zinc-blende BeS, +1.5% biaxial strain in the (111) plane by HSE06 -> theoretical band gap 4.0 eV [expt.: unstrained BeS (F-43m): band gap = 5.5 eV]
α-TeO2 in P41212, +3% biaxial strain in the (001) plane, other dimensions held by HSE06 -> theoretical band gap 3.9 eV [expt.: unstrained TeO2 (α, P41212): optical gap = 3.75 eV]
TeSeO4 in P-1 by TM -> theoretical band gap 2.7 eV
C14H12F4Br2N2 in P21/c by HSE06+D3 -> theoretical band gap 4.6 eV
InGaAl2BSb5 in Cm by HSE06 -> theoretical band gap 0.6 eV
HfZr3SnO10 in R3m by PBEsol -> theoretical band gap 2.9 eV
AlGaN2 in R-3m by HSE06 -> theoretical band gap 3.8 eV
ZrVS3Se in Pm by HISS (remark: doubtful: the run may have ended in a false, metastable or unconverged electronic or spin state) -> theoretical band gap 0.0 eV
Ca2Ga2O5 in Ima2, +2.4% uniaxial strain along [010], other dimensions held by HSEsol -> theoretical band gap 3.6 eV
SrAuTeF in P4/nmm by HSE06 -> theoretical band gap 1.4 eV
Nb2SSeTe2 in P3m1, P3m1 order with 8% unlike pairs by rev-vdW-DF2 -> theoretical band gap 0.0 eV
TiFe3Al2 in P4/mmm by PBEsol -> theoretical band gap 0.0 eV
CaZrPI in R3m by sX-LDA -> theoretical band gap 0.0 eV
Cs3TaSe4 in I-42m, at 1.5 GPa by DD-RSH-CAM -> theoretical band gap 4.3 eV
TiP2O6F2 in P-3 by LDA+U -> theoretical band gap 3.3 eV
Pb2MnWO6 in Fm-3m by HSE12s -> theoretical band gap 2.2 eV